{"compound": "surface reaction BH2Cl_ads → BHCl_ads + H_ads on single-crystal Co(0001)", "method": "harmonic transition-state theory on RPBE//rev-vdW-DF2", "log10 of the forward rate constant in s⁻¹ (200 °C)": 13.0, "log10 of the forward rate constant in s⁻¹ (300 °C)": 13.1, "log10 of the forward rate constant in s⁻¹ (400 °C)": 13.1, "log10 of the backward rate constant in s⁻¹ (300 °C, per site at unit coverages)": 10.2, "log10 of the reaction probability per collision from the gas (300 °C)": 0.0}
{"compound": "the reaction Ti(CH3)F3* + H* → TiF3* + CH4* on Al-terminated Al3Ti(110)", "method": "harmonic transition-state theory on rev-vdW-DF2", "remark": "this method missed its lab check on barriers", "log10 of the forward rate constant in s⁻¹ (200 °C, per site at unit coverages)": 3.9, "log10 of the forward rate constant in s⁻¹ (300 °C, per site at unit coverages)": 5.6, "log10 of the forward rate constant in s⁻¹ (400 °C, per site at unit coverages)": 6.9, "log10 of the backward rate constant in s⁻¹ (300 °C, per site at unit coverages)": 4.4}
{"compound": "MoOCl4(ads) → MoOCl3(ads) + Cl(ads) on Mo(321) at an O precoverage of 10.8 nm⁻²", "system": "cell cross-section 1.11 nm^2", "method": "harmonic transition-state theory on r²SCAN+rVV10//rev-vdW-DF2", "remark": "the same calculation in rev-vdW-DF2 missed its lab check on clean surfaces' barriers; the layer rearranges into a higher form than its reference, and a lower one may exist; it may split as it lands; the barrier may be too high, as the path starts above the reactants' lowest state; may be too fast, as any rise to the separated fragments isn't counted", "log10 of the forward rate constant in s⁻¹ (200 °C)": 3.4, "log10 of the forward rate constant in s⁻¹ (300 °C)": 5.1, "log10 of the forward rate constant in s⁻¹ (400 °C)": 6.2}
{"compound": "surface reaction CH3OH_ads → CH3O_ads + H_ads on single-crystal Ru(10-11)", "method": "harmonic transition-state theory on r²SCAN+rVV10//rev-vdW-DF2", "remark": "the same calculation in rev-vdW-DF2 missed its lab check on barriers", "log10 of the forward rate constant in s⁻¹ (200 °C)": 8.8, "log10 of the forward rate constant in s⁻¹ (300 °C)": 9.4, "log10 of the forward rate constant in s⁻¹ (400 °C)": 9.9, "log10 of the backward rate constant in s⁻¹ (300 °C, per site at unit coverages)": -0.2, "log10 of the reaction probability per collision from the gas (300 °C)": 0.0}
{"compound": "SiH2I2* dissociation to SiHI2* and H* on the Ni/Si-terminated NiSi(111) surface with 2.6 preadsorbed Si atoms per nm²", "system": "cell cross-section 1.16 nm^2", "method": "harmonic transition-state theory on optB88-vdW//rev-vdW-DF2", "remark": "the same calculation in rev-vdW-DF2 missed its lab check on clean surfaces' barriers; DFT didn't follow the whole path", "log10 of the forward rate constant in s⁻¹ (200 °C)": 7.7, "log10 of the forward rate constant in s⁻¹ (300 °C)": 8.4, "log10 of the forward rate constant in s⁻¹ (400 °C)": 8.9, "log10 of the backward rate constant in s⁻¹ (300 °C, per site at unit coverages)": 2.7, "log10 of the reaction probability per collision from the gas (300 °C)": -2.4}
{"compound": "reaction Ir(Me-amd)* + O* → Ir(CH3NC(CH3)NCH2)* + OH* on Ir(111)", "system": "Me-amd: N,N'-dimethylacetamidinate", "method": "harmonic transition-state theory on rev-vdW-DF2", "remark": "this method missed its lab check on barriers", "log10 of the forward rate constant in s⁻¹ (200 °C, per site at unit coverages)": 0.1, "log10 of the forward rate constant in s⁻¹ (300 °C, per site at unit coverages)": 2.3, "log10 of the forward rate constant in s⁻¹ (400 °C, per site at unit coverages)": 3.9, "log10 of the backward rate constant in s⁻¹ (300 °C, per site at unit coverages)": 4.0}
{"compound": "the reaction SiH4* → SiH3* + H* on Si-terminated ZrSi2(021) (axes c < a < b)", "method": "harmonic transition-state theory on optB88-vdW//rev-vdW-DF2", "remark": "the same calculation in rev-vdW-DF2 missed its lab check on barriers; DFT didn't follow the whole path", "log10 of the forward rate constant in s⁻¹ (200 °C)": 9.7, "log10 of the forward rate constant in s⁻¹ (300 °C)": 10.1, "log10 of the forward rate constant in s⁻¹ (400 °C)": 10.3, "log10 of the backward rate constant in s⁻¹ (300 °C, per site at unit coverages)": -0.1, "log10 of the reaction probability per collision from the gas (300 °C)": -1.9}
{"compound": "reaction AlH(iPr-amd)* → Al(iPr-amd)* + H* on Cu(111)", "system": "iPr-amd: N,N'-diisopropylacetamidinate", "method": "harmonic transition-state theory on r²SCAN+rVV10//rev-vdW-DF2", "remark": "the same calculation in rev-vdW-DF2 missed its lab check on barriers", "log10 of the forward rate constant in s⁻¹ (200 °C)": 13.0, "log10 of the forward rate constant in s⁻¹ (300 °C)": 13.1, "log10 of the forward rate constant in s⁻¹ (400 °C)": 13.1, "log10 of the backward rate constant in s⁻¹ (300 °C, per site at unit coverages)": 11.4}
{"compound": "Al(CH3)3Cl(a) → Al(CH3)2Cl(a) + CH3(a) at the Al-terminated RuAl(100) surface", "method": "harmonic transition-state theory on rev-vdW-DF2", "remark": "this method missed its lab check on barriers; an adsorbate has partly split; only an estimate, as no saddle converged", "log10 of the forward rate constant in s⁻¹ (200 °C)": 8.9, "log10 of the forward rate constant in s⁻¹ (300 °C)": 9.7, "log10 of the forward rate constant in s⁻¹ (400 °C)": 10.2}
{"compound": "reaction Rh(Me-amd)* + H* → Rh* + HMe-amd* on Si-terminated MnP-type RhSi(011) (axes b < a < c)", "system": "HMe-amd: N,N'-dimethylacetamidine, Me-amd: N,N'-dimethylacetamidinate", "method": "harmonic transition-state theory on r²SCAN+rVV10//rev-vdW-DF2", "remark": "the same calculation in rev-vdW-DF2 missed its lab check on barriers; the saddle is only one stage's, and another may be higher; DFT didn't follow the whole path", "log10 of the forward rate constant in s⁻¹ (200 °C, per site at unit coverages)": 3.8, "log10 of the forward rate constant in s⁻¹ (300 °C, per site at unit coverages)": 5.4, "log10 of the forward rate constant in s⁻¹ (400 °C, per site at unit coverages)": 6.5, "log10 of the backward rate constant in s⁻¹ (300 °C, per site at unit coverages)": 10.2}
{"compound": "surface reaction HCOO_ads → HCO_ads + O_ads on single-crystal Rh(211)", "method": "harmonic transition-state theory on r²SCAN+rVV10//rev-vdW-DF2", "remark": "the same calculation in rev-vdW-DF2 missed its lab check on barriers; the slab's lower magnetic state isn't used", "log10 of the forward rate constant in s⁻¹ (200 °C)": -3.2, "log10 of the forward rate constant in s⁻¹ (300 °C)": -0.5, "log10 of the forward rate constant in s⁻¹ (400 °C)": 1.4, "log10 of the backward rate constant in s⁻¹ (300 °C, per site at unit coverages)": 1.9}
{"compound": "the reaction AlHF* → AlF* + H* on Al/Ni-terminated NiAl(110)", "method": "harmonic transition-state theory on RPBE//rev-vdW-DF2", "log10 of the forward rate constant in s⁻¹ (200 °C)": 12.7, "log10 of the forward rate constant in s⁻¹ (300 °C)": 12.8, "log10 of the forward rate constant in s⁻¹ (400 °C)": 12.8, "log10 of the backward rate constant in s⁻¹ (300 °C, per site at unit coverages)": 11.3}
{"compound": "reaction W((CH3)3CN)2(N(CH3)2)* → W((CH3)3CN)(N(CH3)2)* + (CH3)3CN* on Si-terminated tetragonal WSi2(112)", "method": "harmonic transition-state theory on RPBE//rev-vdW-DF2", "log10 of the forward rate constant in s⁻¹ (200 °C)": 3.8, "log10 of the forward rate constant in s⁻¹ (300 °C)": 5.5, "log10 of the forward rate constant in s⁻¹ (400 °C)": 6.8, "log10 of the backward rate constant in s⁻¹ (300 °C, per site at unit coverages)": -1.6}
{"compound": "formation of adsorbed 1,3-cyclohexadiene and O* from cyclo[CH(O)CH2CH2CHCHCH]* on W(110)", "system": "chd: 1,3-cyclohexadiene", "method": "harmonic transition-state theory on r²SCAN+rVV10//rev-vdW-DF2", "remark": "the same calculation in rev-vdW-DF2 missed its lab check on barriers", "log10 of the forward rate constant in s⁻¹ (200 °C)": 10.4, "log10 of the forward rate constant in s⁻¹ (300 °C)": 11.0, "log10 of the forward rate constant in s⁻¹ (400 °C)": 11.3, "log10 of the backward rate constant in s⁻¹ (300 °C, per site at unit coverages)": -3.8}
{"compound": "decomposition of adsorbed Al(C2H5)I to adsorbed AlI and adsorbed C2H5 on Al-terminated θ-CuAl2(001)", "method": "harmonic transition-state theory on rev-vdW-DF2", "remark": "this method missed its lab check on barriers", "log10 of the forward rate constant in s⁻¹ (200 °C)": 6.3, "log10 of the forward rate constant in s⁻¹ (300 °C)": 7.3, "log10 of the forward rate constant in s⁻¹ (400 °C)": 8.0, "log10 of the backward rate constant in s⁻¹ (300 °C, per site at unit coverages)": 8.5}
{"compound": "the reaction AlH(N(CH3)2)2* → AlH(N(CH3)2)* + N(CH3)2* on Al/Co-terminated CoAl(110)", "method": "harmonic transition-state theory on optB88-vdW//rev-vdW-DF2", "remark": "the same calculation in rev-vdW-DF2 missed its lab check on barriers", "log10 of the forward rate constant in s⁻¹ (200 °C)": 6.4, "log10 of the forward rate constant in s⁻¹ (300 °C)": 7.7, "log10 of the forward rate constant in s⁻¹ (400 °C)": 8.6, "log10 of the backward rate constant in s⁻¹ (300 °C, per site at unit coverages)": 9.1, "log10 of the reaction probability per collision from the gas (300 °C)": 0.0}
{"compound": "dissociation of SiH3N(C(CH3)(NCH3))(CH3)* into Me-amd* and SiH3* on Si-terminated NiSi2(111)", "system": "Me-amd: N,N'-dimethylacetamidinate", "method": "harmonic transition-state theory on RPBE//rev-vdW-DF2", "remark": "it probably has a faster way to split; the reactant is unbound in this method, so this means little", "log10 of the forward rate constant in s⁻¹ (200 °C)": 7.8, "log10 of the forward rate constant in s⁻¹ (300 °C)": 8.5, "log10 of the forward rate constant in s⁻¹ (400 °C)": 9.1}
{"compound": "reaction CoH* → Co* + H* on the Co/Si-terminated CoSi(100) surface", "method": "harmonic transition-state theory on RPBE//rev-vdW-DF2", "log10 of the forward rate constant in s⁻¹ (200 °C)": 8.6, "log10 of the forward rate constant in s⁻¹ (300 °C)": 9.5, "log10 of the forward rate constant in s⁻¹ (400 °C)": 10.1}
{"compound": "SiHCl3* → SiCl3* + H* on the Si-terminated Mo3Si(110) surface", "method": "harmonic transition-state theory on RPBE//rev-vdW-DF2", "remark": "the saddle is mainly another motion than the bond's breaking; the reactant is unbound in this method, so this means little", "log10 of the forward rate constant in s⁻¹ (200 °C)": 11.1, "log10 of the forward rate constant in s⁻¹ (300 °C)": 11.3, "log10 of the forward rate constant in s⁻¹ (400 °C)": 11.4}
{"compound": "CCHCHCHCCHC(ads) → CCHCHCHC(ads) + CHC(ads) on Ni(111)", "method": "harmonic transition-state theory on RPBE//rev-vdW-DF2", "log10 of the forward rate constant in s⁻¹ (200 °C)": 7.4, "log10 of the forward rate constant in s⁻¹ (300 °C)": 8.5, "log10 of the forward rate constant in s⁻¹ (400 °C)": 9.3, "log10 of the backward rate constant in s⁻¹ (300 °C, per site at unit coverages)": 2.5}
{"compound": "splitting of adsorbed SiH2Br2 into adsorbed SiH2Br and one bromine adatom on the silicon-terminated (10-11) plane of hexagonal MoSi2", "method": "harmonic transition-state theory on optB88-vdW//rev-vdW-DF2", "remark": "the same calculation in rev-vdW-DF2 missed its lab check on barriers; the saddle is mainly another motion than the bond's breaking; further bonds break past the saddle", "log10 of the forward rate constant in s⁻¹ (200 °C)": 9.2, "log10 of the forward rate constant in s⁻¹ (300 °C)": 9.6, "log10 of the forward rate constant in s⁻¹ (400 °C)": 10.0, "log10 of the reaction probability per collision from the gas (300 °C)": -2.0}
{"compound": "bond scission in SiF2N(CH3)2* giving N(CH3)2* and SiF2* on C49-TiSi2(021) terminated by Si atoms (lattice constants a < c < b)", "method": "harmonic transition-state theory on rev-vdW-DF2", "remark": "this method missed its lab check on barriers", "log10 of the forward rate constant in s⁻¹ (200 °C)": 6.4, "log10 of the forward rate constant in s⁻¹ (300 °C)": 7.8, "log10 of the forward rate constant in s⁻¹ (400 °C)": 8.7, "log10 of the backward rate constant in s⁻¹ (300 °C, per site at unit coverages)": 5.4}
{"compound": "SiI4* → SiI3* + I* on the Si-terminated CoSi2(111) surface", "method": "harmonic transition-state theory on rev-vdW-DF2", "remark": "this method missed its lab check on barriers", "log10 of the forward rate constant in s⁻¹ (200 °C)": 11.2, "log10 of the forward rate constant in s⁻¹ (300 °C)": 11.5, "log10 of the forward rate constant in s⁻¹ (400 °C)": 11.8, "log10 of the backward rate constant in s⁻¹ (300 °C, per site at unit coverages)": -2.1, "log10 of the reaction probability per collision from the gas (300 °C)": -0.2}
{"compound": "the reaction cyclo[C(CH3)(SiCl2)CHCHCHCH]* → (MeCp)* + SiCl2* on Si-terminated PtSi(011) (axes b < a < c)", "method": "harmonic transition-state theory on optB88-vdW//rev-vdW-DF2", "remark": "the same calculation in rev-vdW-DF2 missed its lab check on barriers; a much lower path may exist", "log10 of the forward rate constant in s⁻¹ (200 °C)": -0.9, "log10 of the forward rate constant in s⁻¹ (300 °C)": 1.8, "log10 of the forward rate constant in s⁻¹ (400 °C)": 3.7, "log10 of the backward rate constant in s⁻¹ (300 °C, per site at unit coverages)": 4.5}
{"compound": "dissociation of CCHCHCHCHC* into CCHCHCHCC* and H* on the Si-terminated TiSi(210) surface (lattice parameters b < c < a)", "method": "harmonic transition-state theory on rev-vdW-DF2", "remark": "this method missed its lab check on barriers", "log10 of the forward rate constant in s⁻¹ (200 °C)": 0.8, "log10 of the forward rate constant in s⁻¹ (300 °C)": 3.0, "log10 of the forward rate constant in s⁻¹ (400 °C)": 4.6, "log10 of the backward rate constant in s⁻¹ (300 °C, per site at unit coverages)": 6.2}
{"compound": "surface reaction Mo(NH2)Cl2(ads) → Mo(NH)Cl2(ads) + H(ads) on the Mo/N-terminated (001) plane of β-Mo2N", "method": "harmonic transition-state theory on optB88-vdW//rev-vdW-DF2", "remark": "the same calculation in rev-vdW-DF2 missed its lab check on barriers", "log10 of the forward rate constant in s⁻¹ (200 °C)": -1.8, "log10 of the forward rate constant in s⁻¹ (300 °C)": 0.9, "log10 of the forward rate constant in s⁻¹ (400 °C)": 2.8, "log10 of the backward rate constant in s⁻¹ (300 °C, per site at unit coverages)": -0.2}
{"compound": "reaction Ti(CH3CH(CH3)O)* + H* → Ti* + CH3CH(CH3)OH* on N/Ti-terminated TiN(100)", "method": "harmonic transition-state theory on rev-vdW-DF2", "remark": "this method missed its lab check on barriers; the saddle is only one stage's, and another may be higher; DFT didn't follow the whole path", "log10 of the forward rate constant in s⁻¹ (200 °C, per site at unit coverages)": -3.7, "log10 of the forward rate constant in s⁻¹ (300 °C, per site at unit coverages)": -0.8, "log10 of the forward rate constant in s⁻¹ (400 °C, per site at unit coverages)": 1.2, "log10 of the backward rate constant in s⁻¹ (300 °C, per site at unit coverages)": 12.7}
{"compound": "reaction AlH2(Me-amd)* → AlH(Me-amd)* + H* on Al/Ir-terminated IrAl(110)", "system": "Me-amd: N,N'-dimethylacetamidinate", "method": "harmonic transition-state theory on r²SCAN+rVV10//rev-vdW-DF2", "remark": "the same calculation in rev-vdW-DF2 missed its lab check on barriers; a bond is so stretched that an adsorbate may be little more than its pieces", "log10 of the forward rate constant in s⁻¹ (200 °C)": 11.9, "log10 of the forward rate constant in s⁻¹ (300 °C)": 12.1, "log10 of the forward rate constant in s⁻¹ (400 °C)": 12.3, "log10 of the backward rate constant in s⁻¹ (300 °C, per site at unit coverages)": 10.4}
{"compound": "*Hf(CH3NCH2) → *Hf + *CH3NCH2 on HfN(100), Hf/N-terminated", "method": "harmonic transition-state theory on r²SCAN+rVV10//rev-vdW-DF2", "remark": "the same calculation in rev-vdW-DF2 missed its lab check on barriers; the program warned about an electronic state", "log10 of the forward rate constant in s⁻¹ (200 °C)": -3.1, "log10 of the forward rate constant in s⁻¹ (300 °C)": -0.3, "log10 of the forward rate constant in s⁻¹ (400 °C)": 1.7, "log10 of the backward rate constant in s⁻¹ (300 °C, per site at unit coverages)": 8.1}
{"compound": "H loss from CH3CCH* to give CH2CCH* and H* on the N-terminated (10-11) facet of epsilon-TaN", "method": "harmonic transition-state theory on optB88-vdW//rev-vdW-DF2", "remark": "the same calculation in rev-vdW-DF2 missed its lab check on barriers", "log10 of the forward rate constant in s⁻¹ (200 °C)": 9.0, "log10 of the forward rate constant in s⁻¹ (300 °C)": 9.7, "log10 of the forward rate constant in s⁻¹ (400 °C)": 10.3, "log10 of the backward rate constant in s⁻¹ (300 °C, per site at unit coverages)": 2.2, "log10 of the reaction probability per collision from the gas (300 °C)": 0.0}
{"compound": "the reaction cyclo[CCCHCHCH]* → CCHCHCHC* on Ru/Si-terminated CsCl-type RuSi(110)", "method": "harmonic transition-state theory on r²SCAN+rVV10//rev-vdW-DF2", "remark": "the same calculation in rev-vdW-DF2 missed its lab check on barriers", "log10 of the forward rate constant in s⁻¹ (200 °C)": 4.2, "log10 of the forward rate constant in s⁻¹ (300 °C)": 5.8, "log10 of the forward rate constant in s⁻¹ (400 °C)": 6.9, "log10 of the backward rate constant in s⁻¹ (300 °C)": 5.9}
{"compound": "CHOH(ads) → HCO(ads) + H(ads) on Ni-terminated δ-Ni2Si(100) (axes b < a < c)", "method": "harmonic transition-state theory on optB88-vdW//rev-vdW-DF2", "remark": "the same calculation in rev-vdW-DF2 missed its lab check on barriers", "log10 of the forward rate constant in s⁻¹ (200 °C)": 9.4, "log10 of the forward rate constant in s⁻¹ (300 °C)": 10.1, "log10 of the forward rate constant in s⁻¹ (400 °C)": 10.5, "log10 of the backward rate constant in s⁻¹ (300 °C, per site at unit coverages)": 5.3}